crystal & symmetry & system & method & remark & result \\
\hline
ZrRuFePb & F-43m & on the lattice of ZrRuFeSn & DFT (r2SCAN) & - & lowest q = 0 optical phonon frequency ν$_{opt}$ (minus sign if imaginary) 175.4 cm⁻¹ \\
Tl$_{3}$NbO$_{4}$ & No. 44 & - & optB88-vdW & - & electron effective mass 0.74 m_e \\
HfPtS2Se2 & P-3m1 & - & r2SCAN+D3(BJ) & - & lowest q = 0 optical phonon frequency ν$_{opt}$ (minus sign if imaginary) 22.71 cm⁻¹ \\
LaRhH6 & R-3m & - & DFT (PBEsol) & - & elastic-constant Debye temperature T$_{D}$ 457.5 K \\
RuWO5 & Amm2 & - & DFT (r2SCAN) & - & unit-cell parameter a 3.728 Å; unit-cell parameter b 3.914 Å; c 12.32 Å; crystal density 6.739 g cm⁻³; mean nearest-neighbour distance 1.876 Å \\
CrB-type YSi & Cmcm & - & DFT (PBEsol) & - & lowest q = 0 optical phonon frequency ν$_{opt}$ (minus sign if imaginary) 151.2 cm⁻¹ \\
RuNiCu & P4mm & - & hybrid DFT (HSE06) & doubtful: it relaxed to a cell whose proportions differ from the given one's by over 8% & near-Fermi-level density of states (DOS, window half-width ≈ 0.2 eV) 0.365 states/eV per atom; degree of spin polarisation around E$_{F}$ -27.40 %; max. atomic spin moment m$_{s}$ 1.894 Bohr magnetons \\
MgZn$_{2}$N$_{2}$ & No. 164 & +2% (0001) biaxial strain, out-of-plane dimension fixed & DFT (r2SCAN) & - & E(ε) − E(0) 9.820 meV atom⁻¹; mean biaxial stress (tension positive) 7.020 GPa \\
In$_{3}$BAl$_{2}$Sb$_{6}$ & No. 25 & - & HISS & - & theoretical minimum vertical band gap 0.711 eV; m$_{h}$* (harmonic average over directions) 0.120 m_e \\
CoPdCu$_{2}$N & No. 123 & -1.5% isotropic strain within the (001) plane & r2SCAN+SOC & doubtful & near-Fermi-level density of states (DOS, window half-width ≈ 0.2 eV) 0.664 states/eV per atom \\
Mg$_{4}$CuGa & No. 97 & - & optB86b-vdW & - & E$_{f}$ -0.12 eV/atom \\
SrIr3Ga2 & P6/mmm & - & DFT (PBEsol) & - & E$_{f}$ -0.45 eV/atom \\
KInCl$_{4}$ & No. 82 & - & AK13 & - & theoretical minimum vertical band gap 5.164 eV \\
LaSc$_{5}$Al$_{4}$ & No. 123 & - & WC & - & near-Fermi-level density of states (DOS, window half-width ≈ 0.2 eV) 0.589 states/eV per atom \\
ordered Sn$_{0.25}$Ge$_{0.125}$Si$_{0.625}$ & No. 111 & - & TPSS & - & cell volume per atom 24.2 Å3/atom \\
Na$_{2}$WO$_{4}$ & No. 121 & - & HSE12 & - & lowest q = 0 optical phonon frequency ν$_{opt}$ (minus sign if imaginary) 123.6 cm⁻¹ \\
InGaAlBN$_{4}$ & No. 82 & - & rev-vdW-DF2 & - & E$_{f}$ -0.64 eV/atom \\
RbAgPtF6 & P312 & - & DFT (PBEsol) & - & lowest q = 0 optical phonon frequency ν$_{opt}$ (minus sign if imaginary) 29.88 cm⁻¹; one-third of the trace of the high-frequency dielectric tensor 2.434; n$_{∞}$ (orientational average) 1.560; birefringence Δn (n$_{e}$ − n$_{o}$) -0.168 \\
ZrPb$_{3}$O$_{8}$ & No. 21 & - & SevenNet-l3i5 (machine-learned potential) & - & Hill-averaged shear modulus G$_{H}$ 20.50 GPa; VRH-averaged elastic modulus E 58.07 GPa; maximum zone-centre vibrational frequency of the computational cell 680.0 cm⁻¹; ν (Hill average) 0.416; longitudinal sound velocity v$_{l}$ (polycrystalline) 4.483 km/s; aggregate shear-wave velocity V$_{S}$ 1.696 km/s \\
Zr2CuAs4 & P-4m2 & +1.5% biaxial strain in the (001) plane & DFT-LDA & - & cell volume per atom 17.8 Å3/atom \\
Co$_{3}$Al & No. 225 & - & EAM (force field) & - & cell volume per atom 12.0 Å3/atom \\
Pd$_{2}$Ag$_{2}$Al & No. 139 & - & PET-OMat-S (machine-learned potential) & without LO-TO splitting & ω$_{max}$(Γ) 306 cm⁻¹ \\
Ir$_{2}$Rh$_{2}$Cu & No. 8 & at a pressure of 5 GPa & DFT (PBEsol) & - & cell volume per atom 13.1 Å3/atom \\
Mg4ZnO5 & I4/m & +0.5% biaxial strain in the (100) plane & PET-MAD-S 1.6 (machine-learned potential) & - & cell volume per atom 9.4 Å3/atom \\
Cu$_{5}$Si & No. 155 & - & MACE-MPA-0 (machine-learned potential) & - & lowest q = 0 optical phonon frequency ν$_{opt}$ (minus sign if imaginary) 97.37 cm⁻¹ \\
BaSrS2O6 & R-3, No. 148 & lattice fixed to that of BaSrSe2O6 & DFT (PBEsol) & - & static dielectric constant ε$_{0}$ 16.8 \\
CaZrIr2 & P4/mmm & -3% biaxial strain in the (001) plane & DFT (r2SCAN) & - & cell volume per atom 18.2 Å3/atom \\
Ir$_{2}$ZnSi & No. 123 & - & DFT (PBEsol) & without LO-TO splitting & ω$_{max}$(Γ) 413 cm⁻¹ \\
Ga$_{3}$PAsBi & No. 44 & - & r2SCAN+SOC & - & cell volume per atom 24.7 Å3/atom \\
Sn2S2SeTe & P3m1 & +1% uniaxial strain along [1-100] & r2SCAN+D3(BJ) & - & lowest q = 0 optical phonon frequency ν$_{opt}$ (minus sign if imaginary) 22.94 cm⁻¹ \\
NaS & P-6m2 & - & DD-RSH-CAM & - & theoretical minimum vertical band gap 3.660 eV \\
Pb$_{3}$SnSe$_{4}$ & No. 123 & - & DFT (r2SCAN) & without LO-TO splitting & ω$_{max}$(Γ) 142 cm⁻¹ \\